Calculated properties

r²SCAN predicts that AmCu2LaO6Sr [I4mm, tetragonal] has a hole mass (in the ab plane) of 3.3 m_e.
r²SCAN predicts that As2FeV [Pmn21, orthorhombic] has an elastic constant (C11) of 187 GPa, an elastic constant (C12) of 79.6 GPa, an elastic constant (C13) of 70.3 GPa, an elastic constant (C22) of 224 GPa, an elastic constant (C23) of 95.5 GPa and an elastic constant (C33) of 224 GPa.
r²SCAN gives Ag2BiF8Pb [P-1, triclinic] a mean Bader basin volume (Ag) of 17.3 Å³, a mean Bader basin volume (Pb) of 20.5 Å³, a mean Bader basin volume (Bi) of 16.6 Å³ and a mean Bader basin volume (F) of 14.0 Å³.
r²SCAN gives Ti4N5 [I4/m] a resistivity times mean free path along worst axis of 19.6 ×10⁻¹⁶ Ω m².
r2SCAN+U predicts that Ca2K3NpO6 [C2/m, monoclinic] has an other spins edge below the valence band top of 1.55 eV and an other spins edge above the conduction band bottom of 0.54 eV.
r²SCAN gives BaBeNpS4 [P21/m] a quadrupole coupling size (Be) of 0.032 MHz and a highest NQR line (Be) of 0.017 MHz.
r2SCAN+rVV10 predicts that Cl6CsHoMg [P312, trigonal] has an electron density of states mass of 4.1 m_e, an effective density of conduction states at 300 K of 2.1e+20 per cm³, a distance to the next conduction band of 0.15 eV, a hole mass of 5.1 m_e, a hole density of states mass of 12 m_e and an effective density of valence states at 300 K of 1e+21 per cm³.
r²SCAN predicts that In2Pd5Zn [Pbam, orthorhombic] has a mean Bader charge (Pd) of -0.40 e, a mean Bader charge (Zn) of 0.45 e and a mean Bader charge (In) of 0.78 e.
r2SCAN+rVV10 predicts that AgAuF8H2 [C2/m, monoclinic] has a distance to the next valence band of 0.00 eV.
r²SCAN gives Y5Pd2Sb [I4/mcm] a states at the Fermi level per eV per atom of its element (Y 4d) of 0.78, a states at the Fermi level per eV per atom of its element (Pd 4d) of 0.11, a states at the Fermi level per eV per atom of its element (Sb 5s) of 0.018 and a states at the Fermi level per eV per atom of its element (Sb 5p) of 0.092.
r²SCAN predicts that Cu4F5O [Pmn21, orthorhombic] has a density of 5.25 g/cm³.
r2SCAN+rVV10 gives Tl3PmY2S6 [C2/m] an electron mass (along a) of 0.83 m_e, an electron mass (along b) of 0.86 m_e and an electron mass (normal to the ab plane) of 1.9 m_e.
r²SCAN predicts that AlRu2Si [P4/mmm, tetragonal] has an absorption of a small sphere in water (400 to 700 nm) of 10 μm²/μm³ and an absorption of a small sphere in water (700 to 1350 nm) of 16 μm²/μm³.
r²SCAN predicts that the 99Ru Mössbauer spectrum of Ba4FeRuO8 [Cmmm] has an isomer shift against Ru metal (Ru) of 0.00 mm/s, a quadrupole coupling (Ru) of -0.11 mm/s, a field gradient Vzz (Ru) of -1.46 ×10²¹ V/m² and a field gradient's asymmetry (Ru) of 0.30.
r²SCAN predicts that CaCr6S8 [R-3] has a bulk modulus of 57 GPa.
HSE06 predicts that Br6MnV2 [C2/m, monoclinic] has a calculated least direct gap of 3.64 eV.
r²SCAN predicts that CaZn17Zr [R3m, rhombohedral] has an interband ε2 (0.5 eV) of 111, an interband ε2 (0.75 eV) of 73, an interband ε2 (1 eV) of 51, an interband ε2 (1.25 eV) of 34, an interband ε2 (1.5 eV) of 32 and an interband ε2 (2 eV) of 27.
r²SCAN predicts that Al3PtZr3 [Cmcm, orthorhombic] has a nearest neighbours (Pt–Al) of 2.45 Å, a nearest neighbours (Al–Al) of 2.55 Å and a nearest neighbours (Zr–Al) of 2.85 Å.
r²SCAN gives Fe4Ge4Hf3 [Immm, orthorhombic] a resistivity times mean free path along worst axis of 37.1 ×10⁻¹⁶ Ω m².
HSE06 predicts that Mn8O10Cl3 [P1] has a calculated least direct gap of 2.51 eV.
r2SCAN+U gives F6K2NaNp [P21/c, monoclinic] a sizes of spin moments (with spin-orbit coupling, Np) of 3.31 μB and a net spin moment (with spin-orbit coupling) of 3.89 μB per formula unit.
r2SCAN+U shifted to the HSE06 gap gives Br2FFeTl [P4/mmm, tetragonal] a refractive index at 589 nm (across c) of 2.28 and a refractive index at 589 nm (along c) of 2.17.
r²SCAN gives NiPt3Sc4 [Pmmm, orthorhombic] a states at Fermi level with spin-orbit coupling of 0.60 per eV per atom and a cohesive energy with spin-orbit coupling of 5.59 eV/atom.
r²SCAN gives S9Sc4Y2 [P-3c1, trigonal] a formation energy of -2.23 eV per atom.